{"compound": "α-LiAlO2", "space_group": "R-3m", "system": "(11-20) surface, 14.0 Å film", "method": "GGA-PBEsol", "EA [eV]": 2.21}
{"compound": "Al₆PAs₅", "space_group": "Pm", "method": "GFN1-xTB (tight binding)", "polycrystalline transverse sound velocity [km/s]": 2.841, "Debye temperature derived from elastic moduli [K]": 339.9}
{"compound": "beta-TaNO (0 0 1) surface", "space_group": "P2₁/c", "system": "5.2 Å thick film", "method": "GGA-PBE", "EA [eV]": 4.53}
{"compound": "GaCr₃", "space_group": "Pm3̄n", "method": "PW91", "DOS near E_F (about ±0.4 eV) [states/eV per atom]": 0.660}
{"compound": "fluorite-type Al₂Pt", "method": "GGA-PBE", "a-axis length [angstrom]": 5.953, "measured": "a = 5.91 Å (fluorite, 298 K)"}
{"compound": "NiRuBaAs₂", "space_group": "I4̄m2", "system": "neutral Ba vacancy, supercell size: 25 atoms", "method": "r2SCAN meta-GGA", "DOS near E_F (about ±0.4 eV) [states/eV per atom]": 0.658}
{"compound": "Zn₄Li₄As₃P", "space_group": "P4̄3m", "method": "GGA-PBE", "computed maximum gap around the Fermi energy [eV]": 0.938, "computed gap between the highest occupied and lowest unoccupied levels [eV]": 0.938}
{"compound": "AuNi (0 0 1) surface", "space_group": "C2/m", "system": "17.1 Å thick film", "method": "vdW-DF-C09", "remark": "doubtful: it includes the strain energy of another functional's geometry", "surface energy σ [J/m2]": 2.06}
{"compound": "AlGa₂NAs₂ (1 0 0) surface", "space_group": "I4̄m2", "system": "5.7 Å thick film", "method": "PBEsol+D3(BJ)", "work function φ [eV]": 4.76}
{"compound": "Si7C", "space_group": "P-4m2", "system": "B substituting for C, 1 in 4", "method": "GGA-PBEsol", "DOS near E_F (about ±0.4 eV) [states/eV per atom]": 0.131}
{"compound": "SnGeSb₂Se₂Te₃ (0 1 0) surface", "space_group": "Cm", "system": "5.9 Å thick film", "method": "rev-vdW-DF2", "remark": "doubtful: it includes the strain energy of another functional's geometry", "surface energy σ [J/m2]": 0.24}
{"compound": "BiSrBa", "space_group": "Imm2", "method": "GGA-PBEsol", "volume per atom [Å³/atom]": 40.7}
{"compound": "alpha-NiS (101̄0) surface", "space_group": "P6₃/mmc", "system": "6.0 Å thick film", "method": "GGA-PBE", "work function φ [eV]": 5.39}
{"compound": "Al₂B₂AsP₂Sb", "space_group": "P1", "method": "LAK", "DOS near E_F (about ±0.4 eV) [states/eV per atom]": 0.131}
{"compound": "GaAl₃In₈P₁₂", "space_group": "P1", "method": "GGA-PBEsol", "average distance between Al and its 4 nearest neighbours [angstrom]": 2.391}
{"compound": "WVSi₄ (1 1 0) surface", "space_group": "C2/m", "system": "8.8 Å thick film", "method": "PET-OMAD-S (machine-learned potential)", "surface energy σ [J/m2]": 2.43}
{"compound": "Cu₃NiCo₂", "space_group": "P3̄m1", "method": "GGA-PBE", "DOS near E_F (about ±0.4 eV) [states/eV per atom]": 0.870, "spin polarization ratio near the Fermi energy [%]": -61.09, "maximum spin magnetic moment on a single atom [μ_B]": 1.652}
{"compound": "IrZr₂ (1 0 1) surface", "space_group": "I4/mcm", "system": "8.5 Å thick film", "method": "optB88-vdW", "work function φ [eV]": 3.34}
{"compound": "Bi₂Li₉Sb (0 0 1) surface", "space_group": "Immm", "system": "7.0 Å thick film", "method": "r²SCAN+D3(BJ)", "valence band maximum below the vacuum level [eV]": 4.20}
{"compound": "SnSi (1 0 0) surface", "space_group": "I4̄m2", "system": "8.0 Å thick film", "method": "GGA-PBE", "work function φ [eV]": 4.25}
{"compound": "Pb₂Sr₂O₃S", "space_group": "Fmm2", "system": "neutral O vacancy (site 1 of 2), 32-atom supercell, elemental reference states", "method": "DFT-LDA", "remark": "doubtful: it includes the strain energy of another functional's geometry", "ΔE_f [eV]": 3.49}
{"compound": "Se", "space_group": "C2", "system": "substitutional Bi atom (site 1 of 2), 8.33% Bi-doped, under +2% (112̄0) epitaxial strain", "method": "GGA-PBE", "computed gap between the highest occupied and lowest unoccupied levels [eV]": 0.000}
{"compound": "Ni5Li4Ga", "space_group": "P4/m", "system": "(110) surface, 17.5 Å film", "method": "GGA-PBE", "DOS near E_F (about ±0.2 eV) [states/eV per atom]": 0.630}
{"compound": "CoSi", "system": "thin film exposing the (110) face, ≈10 Å thick, Co → Ir substitution at the outermost Co sites", "method": "DFT-LDA", "DOS near E_F (about ±0.2 eV) [states/eV per atom]": 0.645, "spin polarization ratio near the Fermi energy [%]": -4.29, "maximum spin magnetic moment on a single atom [μ_B]": 0.382}
{"compound": "AlGaY₂O₆", "space_group": "R3", "system": "Hf-on-Y substitution (site 1 of 2), sublattice concentration 1/8", "method": "SevenNet-0+D3(BJ) (machine-learned potential)", "ΔE_sub [eV]": 0.14}
{"compound": "PdFeSi₂ (0 0 1) surface", "space_group": "P2₁", "system": "9.3 Å thick film", "method": "DFT-LDA", "remark": "doubtful", "work function φ [eV]": 4.86}
{"compound": "LaOI", "space_group": "P4/nmm", "method": "PBE+D3(BJ)", "G_VRH [GPa]": 23.46, "VRH-averaged elastic modulus E [GPa]": 56.63, "C11 [GPa]": 106.5, "C12 [GPa]": 27.92, "C13 [GPa]": 17.96, "C33 [GPa]": 24.56}
{"compound": "Al₂GaAs₃", "system": "thin film exposing the (100) face, roughly 8 Å in thickness, a {110} face of the cubic parent, outermost arsenic substituted with phosphorus", "method": "revPBE", "valence band maximum below the vacuum level [eV]": 5.37}
{"compound": "CuAgCo₂", "space_group": "P1", "method": "r2SCAN meta-GGA", "magnetic moment [Bohr magnetons per atom]": 0.89}
{"compound": "NiMg₃O₄", "space_group": "Pm3̄m", "method": "DFT-LDA", "remark": "not the ground state", "DOS near E_F (about ±0.4 eV) [states/eV per atom]": 0.205}
{"compound": "MoW₂S₅Se", "system": "two-dimensional (2D) nanosheet", "method": "HSE06@PBE", "computed maximum gap around the Fermi energy [eV]": 2.216, "computed gap between the highest occupied and lowest unoccupied levels [eV]": 2.216}
{"compound": "15R-ZnS (112̄0) surface", "system": "5.7 Å thick film", "method": "GGA-PBEsol", "average nearest-neighbour interatomic distance [angstrom]": 2.262, "slab thickness between the outermost nuclei [angstrom]": 4.062, "minimum distance between any two atoms [angstrom]": 2.232}